Computed values

[PBEsol ΔSCF on r2SCAN+rVV10 geometries] clean W(110), surface W atom (bonded to H and 10 W; level with the adsorbate-free surface's top heavy atom; one of 3 alike) beside reacted Zr(NMe2)4 (split into C8H23N4Zr (on W) and H (on W)), coverage 0.88 per nm² (remark: its lab check passed, but had no case like this; other products may be lower): binding energy of the W 4f7/2 photoemission line (zero at the Fermi level, calibrated using one measured line) = 31.16 eV, E_B(W 4f7/2) − E_B(substrate W 4f7/2) = -0.23 eV
[r2SCAN ΔSCF] a-HfO2 between tungsten (110) contacts, W atom (bonded to 2 O at 2.10 to 2.33 Å and 8 W at 2.70 to 3.29 Å; in the electrode's outer plane) in a stack (remark: atoms' shifts narrowly missed their lab check; one small model of the interface; the stack has a lower, rebuilt form): tungsten 4f7/2 photoelectron binding energy E_b below the Fermi level, calibrated to one experimental reference line = 31.51 eV, W 4f CLS vs. mean BE inside the electrode = 0.42 eV